{"compound": "free-standing monolayer MoS2 (2H) under 2% biaxial tension", "method": "r2SCAN+rVV10", "remark": "such values missed their lab check", "valence band maximum relative to the vacuum level [eV]": -6.02}